gas-phase dissociative ionization e⁻ + AlMe2Ph → AlMe2 + Ph⁺ + 2 e⁻; PBE0-D3(BJ)//ωB97X-D3(BJ) (remark: not checked against measurements); thermochemical threshold energy at 0 K 12.09 eV